Crystal & Case & Method & Remark & Segregation energy from layer 9 to layer 6, negative if favorable [eV] \\
\hline
clean Si(001)-2×1, calculated in a cell of four dimers & neutral Pb atom on Si's site, 1.18 nm² cell & r²SCAN+rVV10 & this method missed its lab check & -0.03 \\